Computed values

We ran r²SCAN on orthorhombic CrPd₅Zn₂ (space group #55) and found that its largest spin moment within a sphere is 3.23 μB and its best other order less best altermagnet is -32 meV per magnetic atom.

We ran r2SCAN+U on RaCoTeO6 (space group C2) and found that its largest spin moment within a sphere is 0.97 μB.

When NiSn2F6 (space group C2/c) is calculated with r2SCAN+U, the largest spin moment within a sphere is 1.75 μB.

We ran r2SCAN+U on monoclinic FrGdW₂O₈ (space group #15) and found that its largest spin moment within a sphere is 6.89 μB.

When tetragonal NiPd₂Au (space group #123) is calculated with r²SCAN, the largest spin moment within a sphere is 1.02 μB.

We ran r2SCAN+U+rVV10 on triclinic NiClF₃ (space group #1) and found that its largest spin moment within a sphere is 1.61 μB.

When monoclinic Sr₂InRuO₆ (space group #12) is calculated with r²SCAN, the largest spin moment within a sphere is 1.59 μB.

When orthorhombic Hf₃V₂Ga₆ (space group #59) is calculated with r²SCAN, the largest spin moment within a sphere is 1.54 μB, the mean spin splitting in the top 1 eV of filled states is 0.041 eV, the mean spin splitting in the bottom 1 eV of empty states is 0.072 eV, the largest spin polarisation of a current is 10 % and the best other order less best altermagnet is 18 meV per magnetic atom.

We ran r²SCAN on orthorhombic RhIrO₄ (space group #65) and found that its largest spin moment within a sphere is 0.19 μB.

We ran r²SCAN on monoclinic BaSbF₆ (space group #12) and found that its largest spin moment within a sphere is 0.17 μB.

We ran r²SCAN on monoclinic Na₃OsO₄(OH)₂ (space group #11) and found that its largest spin moment within a sphere is 0.36 μB.

We ran r²SCAN on hexagonal Mn₃GaC₂ (space group #194) and found that its largest spin moment within a sphere is 2.47 μB, its mean spin splitting in the top 1 eV of filled states is 0.023 eV, its mean spin splitting in the bottom 1 eV of empty states is 0.021 eV, its largest spin polarisation of a current is 0.0 % and its best other order less best altermagnet is 8.2 meV per magnetic atom.

When Co2PdGe2 (space group P4/mbm) is calculated with r²SCAN, the largest spin moment within a sphere is 0.63 μB, the mean spin splitting in the top 1 eV of filled states is 0.052 eV and the mean spin splitting in the bottom 1 eV of empty states is 0.069 eV.

We ran r2SCAN+U+rVV10 on monoclinic CeCo₂Br₈ (space group #15) and found that its largest spin moment within a sphere is 2.55 μB and its best other order less best altermagnet is -1.1 meV per magnetic atom.

When monoclinic K₃Sc₂PaSe₆ (space group #12) is calculated with r2SCAN+rVV10, the largest spin moment within a sphere is 1.10 μB.

We ran r2SCAN+rVV10 on orthorhombic CsCo₂Se₃ (space group #63) and found that its largest spin moment within a sphere is 2.16 μB and its best other order less best altermagnet is -43 meV per magnetic atom.

We ran r2SCAN+U on monoclinic LaMo₂O₆ (space group #4) and found that its largest spin moment within a sphere is 1.05 μB.

When δ-Mn₂GeO₄ is calculated with r2SCAN+U, the largest spin moment within a sphere is 4.19 μB and the best other order less best altermagnet is -25 meV per magnetic atom.

We ran r2SCAN+U on orthorhombic ScVF₇ (space group #63) and found that its largest spin moment within a sphere is 0.75 μB.

When tetragonal Nb₆WFe (space group #139) is calculated with r²SCAN, the largest spin moment within a sphere is 2.27 μB.

We ran r2SCAN+rVV10 on Rb2Y2US6 (space group C2/m) and found that its largest spin moment within a sphere is 1.90 μB.

When triclinic Sc₄FeGa (space group #2) is calculated with r²SCAN, the largest spin moment within a sphere is 2.03 μB.

When monoclinic CeCm₅N₆ (space group #12) is calculated with r²SCAN, the largest spin moment within a sphere is 6.49 μB.

We ran r²SCAN on orthorhombic MnCu₃Zn₄ (space group #51) and found that its largest spin moment within a sphere is 3.71 μB and its best other order less best altermagnet is -111 meV per magnetic atom.